rev-vdW-DF2 predicts that MoSeTe [Cm] (-1% (100) biaxial strain) (remark: doubtful) has a hole effective mass (harmonic mean over directions) of 1.854 m0. DFT-PBEsol gives Lu₂Cu₂SrPbS₆ [Amm2] a hole effective mass (harmonic mean over directions) of 1.150 m0. vdW-DF-cx predicts that C₈H₁₂S₄ [P1̄] has a hole effective mass (harmonic mean over directions) of 1.980 m0. In the lab, unstrained GaAs (zinc blende, F-43m) shows a hole mass of 0.5 m_e. DFT-r2SCAN predicts that wurtzite GaAs (-1.5% (112̄0) biaxial strain) has a hole effective mass (harmonic mean over directions) of 0.158 m0, a strain energy of 5.464 meV atom⁻¹ and a mean in-plane normal stress in the tension-positive convention of -2.499 GPa. As measured, unstrained CdSiP2 (chalcopyrite, I-42d) has a hole mass of 0.7 m_e. mTASK predicts that chalcopyrite CdSiP₂ (-1.6% uniaxial strain parallel to [110]) has a hole effective mass (harmonic mean over directions) of 0.365 m0. r2SCAN+D3(BJ) gives Te₂O₂SeS [Pm] (under biaxial strain of +2% in the (001) plane, other dimensions fixed) a hole effective mass (harmonic mean over directions) of 0.793 m0, a median of the energy distribution of optical transitions of 4.143 eV, a strain energy of 4.616 meV atom⁻¹ and a mean in-plane normal stress in the tension-positive convention of 1.949 GPa. rev-vdW-DF2 predicts that CBr4 [Fdd2] has a hole effective mass (harmonic mean over directions) of 2.538 m0. SCAN gives Mg2In2O5 [P63/mmc] (remark: doubtful) a hole effective mass (harmonic mean over directions) of 3.429 m0. BEEF-vdW gives MgAgAlSe₃ [Cc] (remark: doubtful) a hole effective mass (harmonic mean over directions) of 0.736 m0. N12 gives dimorphite (As4S3) [Pnma] (at 1 GPa) a hole effective mass (harmonic mean over directions) of 1.986 m0. r2SCAN+D3(BJ) predicts that β-acetonitrile (C₂H₃N) (under 4 GPa pressure) has a hole effective mass (harmonic mean over directions) of 1.304 m0. DFT-r2SCAN gives CsKLaBiSe₄ [P2/m] (remark: doubtful) a hole effective mass (harmonic mean over directions) of 0.790 m0. DFT-HSE06 gives Sr3V2O8 [R-3m] (+1.5% biaxial strain in the (0001) plane) (remark: doubtful) a hole effective mass (harmonic mean over directions) of 2.235 m0. DFT-r2SCAN gives Ga₄B₂N₄AsP [Cm] (remark: doubtful) a hole effective mass (harmonic mean over directions) of 0.313 m0. DFT-r2SCAN gives SrLu₂HfO₆ [R3̄] a hole effective mass (harmonic mean over directions) of 3.257 m0. r2SCAN+D4 gives ordered InSe₀.₅S₀.₅ [P6̄m2] (under biaxial strain of +2% in the (0001) plane, other dimensions fixed) a hole effective mass (harmonic mean over directions) of 0.262 m0, a strain energy of 6.457 meV atom⁻¹ and a mean in-plane normal stress in the tension-positive convention of 1.816 GPa.